Simulation summary

At the transition-state theory on optB88-vdW//r2SCAN+rVV10 level, MoO2Cl2 adsorbed on a full inhibitor layer of CF3COOH (bound by CF3COOH + OH* → C2O2F3* + H2O; 3.4 per nm²), less one molecule per cell, on a-SiO₂ with a surface OH coverage of 4.1 per nm² (surface cell area 1.45 nm²) (remark: not checked against measurements; one patch of a glass that a learned potential made; the slab has a lower form; with estimated vibrations) shows a Arrhenius activation energy of molecular desorption (400 °C) of 0.65 eV, a log10 of the rate constant of molecular desorption in s⁻¹ (250 °C) of 10.1, a log10 of the rate constant of molecular desorption in s⁻¹ (400 °C) of 11.6 and a log10 of the rate constant of molecular desorption in s⁻¹ (550 °C) of 12.4.
According to transition-state theory on rev-vdW-DF2//r2SCAN+rVV10, bis(ethylcyclopentadienyl)ruthenium adsorbed on amorphous Si3N4 with 4.3 NH2 and 4.3 NH per nm² (1.16 nm² cell) (remark: not checked against measurements; crowded by its periodic images; one patch of a glass that a learned potential made; the slab has a lower form) has a Arrhenius activation energy of molecular desorption (250 °C) of 0.69 eV, a log10 of the rate constant of molecular desorption in s⁻¹ (150 °C) of 9.3, a log10 of the rate constant of molecular desorption in s⁻¹ (250 °C) of 10.9, a log10 of the rate constant of molecular desorption in s⁻¹ (350 °C) of 12.0 and a log10 of the rate constant of molecular desorption in s⁻¹ (450 °C) of 12.7.
According to transition-state theory on optB88-vdW//r2SCAN+rVV10, HfCl4 adsorbed on a full inhibitor layer of butanoic acid (bound by nPrCOOH → C4H7O* + O* + ½ H2; 4.0 per nm²), less one molecule per cell, on clean tungsten (110) surface (surface cell area 1.48 nm²) (remark: not checked against measurements; with estimated vibrations) has a Arrhenius activation energy of molecular desorption (250 °C) of 1.91 eV, a log10 of the rate constant of molecular desorption in s⁻¹ (150 °C) of -4.4, a log10 of the rate constant of molecular desorption in s⁻¹ (250 °C) of -0.1 and a log10 of the rate constant of molecular desorption in s⁻¹ (350 °C) of 2.9.